InGaZnO4 (amorphous, low density, 5.24 g/cm³), O atom (bonded to 1 In, 1 Ga and 1 Zn at 1.83 to 2.08 Å), defect-free quenched configuration #1
functional: DFT (r2SCAN)
remark: such values missed their lab check; a learned potential made the glass
¹⁷O quadrupolar coupling constant C_Q: 5.07 MHz
η_Q: 0.53

amorphous phase of In-Ga-Zn-O with 2:1:1 cation stoichiometry, O atom (bonded to 3 In; 3.59 Å from the defect) at an O vacancy (charge 0; the missing O was bonded to 3 In and 1 Zn; nearest metals Zn at 1.8 Å, In at 1.9 Å, In at 2.1 Å, In at 2.2 Å and In at 3.6 Å)
functional: HSE06 on r2SCAN geometries
remark: such values missed their lab check; a learned potential made the glass; includes a lasting rearrangement of the glass
¹⁷O quadrupolar coupling constant C_Q: 3.96 MHz

a-InZnO (In:Zn = 1:2), O atom (bonded to 2 In and 2 Zn; 3.45 Å from the defect) at interstitial H (charge -1; as H on metal; nearest metals Zn at 1.7 Å, Zn at 1.8 Å, In at 2.1 Å, Zn at 3.1 Å and Zn at 3.7 Å)
functional: DFT (r2SCAN)
remark: such values missed their lab check; a learned potential made the glass; usually not the lowest form at this charge
¹⁷O quadrupolar coupling constant C_Q: -0.97 MHz
η_Q: 0.55

amorphous In-Ga-Zn oxide (In:Ga:Zn = 3:1:2), O atom (bonded to 3 In and 1 Zn; 3.50 Å from the defect) at interstitial H (charge -1; as H on metal; nearest metals Zn at 1.7 Å, In at 2.0 Å, Ga at 2.9 Å, Zn at 2.9 Å and Zn at 3.2 Å)
functional: LAK on r2SCAN geometries
remark: such values missed their lab check; a learned potential made the glass; usually not the lowest form at this charge; the sign means little, as η is near 1
¹⁷O quadrupolar coupling constant C_Q: 1.63 MHz

amorphous phase of In-Ga-Zn-O with 5:1:3 cation stoichiometry, O atom (bonded to 2 In and 2 Zn; 3.37 Å from the defect) at an O vacancy (charge 0; the missing O was bonded to 2 In and 1 Zn; nearest metals In at 1.4 Å, In at 2.1 Å, Zn at 2.2 Å, In at 3.2 Å and Zn at 3.3 Å)
functional: DFT (r2SCAN)
remark: such values missed their lab check; a learned potential made the glass
¹⁷O quadrupolar coupling constant C_Q: 2.07 MHz
η_Q: 0.72

amorphous In-Ga-Zn oxide (In:Ga:Zn = 4:2:3), O atom (bonded to 2 In and 1 Ga; 2.91 Å from the defect) at an O vacancy holding one H (charge -1; as H on metal; the missing O was bonded to 2 In and 2 Ga; nearest metals In at 1.5 Å, Zn at 1.7 Å, In at 2.3 Å, Ga at 2.8 Å and Ga at 3.7 Å)
functional: DFT (r2SCAN)
remark: such values missed their lab check; a learned potential made the glass; metals trap two of the electrons, and in HSE06 such forms are almost never as stable as charge +1
¹⁷O quadrupolar coupling constant C_Q: 4.76 MHz
η_Q: 0.32

amorphous In-Ga-Zn oxide (In:Ga:Zn = 1:3:2), O atom (bonded to 2 Ga and 1 Zn; 3.07 Å from the defect) at an O vacancy (charge 0; the missing O was bonded to 1 In and 3 Ga; nearest metals Ga at 1.4 Å, Ga at 1.5 Å, Ga at 2.4 Å, In at 2.4 Å and Ga at 3.2 Å)
functional: DFT (r2SCAN)
remark: such values missed their lab check; a learned potential made the glass; the sign means little, as η is near 1
¹⁷O quadrupolar coupling constant C_Q: -4.22 MHz
η_Q: 0.99

amorphous phase of In-Ga-Zn-O with 2:2:1 cation stoichiometry, O atom (bonded to 1 In, 1 Ga and 2 Zn at 1.88 to 2.24 Å), defect-free quenched configuration #5
functional: DFT (r2SCAN)
remark: such values missed their lab check; a learned potential made the glass
¹⁷O quadrupolar coupling constant C_Q: 4.12 MHz
η_Q: 0.54

amorphous phase of In-Ga-Zn-O with 1:1:2 cation stoichiometry, O atom (bonded to 1 Ga and 2 Zn; 3.41 Å from the defect) at an O vacancy holding one H (charge -1; as H on metal; the missing O was bonded to 2 In and 2 Zn; nearest metals Zn at 1.6 Å, In at 1.9 Å, Zn at 2.3 Å, In at 2.8 Å and Zn at 3.5 Å)
functional: DFT (r2SCAN)
remark: such values missed their lab check; a learned potential made the glass; metals trap two of the electrons, and in HSE06 such forms are almost never as stable as charge +1; the sign means little, as η is near 1
¹⁷O quadrupolar coupling constant C_Q: -4.21 MHz
η_Q: 0.95